[r2SCAN+rVV10] Al4 K1 Na3 O16 Si4 [P63, No. 173]: ρ = 2.75 g/cc, energy relative to the most stable decomposition products = -5 meV per atom, cohesive energy = 6.03 eV atom⁻¹ [experiment: density = 2.679 g/cm³ (nepheline, from cell volume)]
[r²SCAN] Al1 C1 Hf3 [Cmcm, No. 63]: shear modulus = 109 GPa, elastic modulus (E) = 264 GPa
[r2SCAN+rVV10] stannite-type Cu2HgSnTe4: theoretical band gap = 0.00 eV
[r²SCAN] BiAlS2 [P21]: formation energy from the elements = -0.80 eV atom⁻¹